Sb diffusion step along Si⁰–Si²⁺–O for entry 66 of Si(110)–SiO2 interface model A (Si–Si separation of 2.34 Å, Si–O–Si angle of 151 degrees); HSE06; formation energy relative to the atom in crystalline Si: 4.08 eV; energy change in the hop: 1.04 eV; migration barrier: 1.07 eV
silicon atom hopping along the O-Si⁴⁺-O linkage at a rough interface between Si(001) and SiO2 (around site 22, Si-O-Si bond angles of 145° and 130°); r²SCAN (VASP, on a learned potential's structure, mesh: 2); formation energy relative to the atom in crystalline Si: 4.76 eV
B migration along the Si⁰–Si²⁺–O path at the Si(001)/SiO2 interface (model B, entry 34, Si–Si bond length 2.34 Å, Si–O–Si bond angle 145°); HSE06 (CP2K, on relaxed structures, arrangements: 3); formation energy relative to the atom in crystalline Si: 1.57 eV
interfacial O-Si⁴⁺-O hop of Ge in Si(110)/SiO2 (model D, site 12, θ(Si-O-Si) = 128°, 127°); HSE06 (VASP, on relaxed structures, arrangements: 3); formation energy relative to the atom in crystalline Si: 3.88 eV
a-SiO2 model D with Na hopping by the O-Si(IV)-O route around site 18 (Si-O-Si = 116° and 148°); HSE06; formation energy relative to the atom in crystalline Si: -2.10 eV; energy change in the hop: 0.430 eV; migration barrier: 3.71 eV
O migration along the Si⁰–Si¹⁺–O path at the Si(001)/SiO2 interface (model A, entry 16, Si–Si bond length 2.34 Å, Si–O–Si bond angle 139°); r²SCAN (VASP, on a learned potential's structure, mesh: 4); formation energy relative to the atom in crystalline Si: -0.36 eV
P hopping along O-Si⁴⁺-O at a Si(110)/SiO2 interface, model C (around 5: Si-O-Si 129° and 154°) at +2.4% strain; PET-MAD (a learned potential); formation energy relative to the atom in crystalline Si: 3.74 eV; energy change in the hop: -0.700 eV
S hopping along O-Si⁴⁺-S(for O) in amorphous SiO2, model B (around 70: Si-O-Si 132° and 141°); HSE06; formation energy relative to the atom in crystalline Si: 1.37 eV
P migration along Ge-O-Si³⁺ with Ge substituting for Si³⁺ at the Si(111)/SiO2 interface (model A, across site 36, Si-O-Si angle 152°); HSE06 (CP2K, on a learned potential's structure, spin orbit: False); formation energy relative to the atom in crystalline Si: 2.10 eV
F hopping along Si³⁺-O-Si³⁺ at a Si(110)/SiO2 interface, model D (across 13: Si-O-Si 137°); r²SCAN (VASP, relaxed, force limit: 0.015); formation energy relative to the atom in crystalline Si: -2.11 eV
one nitrogen atom moving along the C-O-Si⁴⁺ linkage (one Si⁴⁺ replaced by C) in the amorphous SiO2 network (model A, across 2, 123° Si-O-Si angle); r²SCAN (VASP, on a learned potential's structure, mesh: 2); formation energy relative to the atom in crystalline Si: 1.69 eV
B migration along Se–Si⁴⁺–O (Se replacing O) at the Si(111)/SiO2 interface (model D, around site 27, Si–O–Si angles 148° and 131°); HSE06; formation energy relative to the atom in crystalline Si: 2.58 eV; energy change in the hop: -0.390 eV; migration barrier: 0.0900 eV